Simulation summary

DD-PBE0 on HSE06 geometries run on m-ZrO2, vacancy–Ca defect pair (v_O–Ca_Zr), charge +1, spin 1/2, on the O site with 3 Zr at a mean 2.09 Å, about C1 symmetry, nucleus: Zr with 7 O at 2.05 to 2.25 Å, 2.25 Å from the atom with the most spin (remark: this charge is never the stable one; the isotropic part is numerically unsure by about 3 MHz; the isotropic part lacks core polarization) finished: ⁹¹Zr Fermi contact term A_iso = 9.66 MHz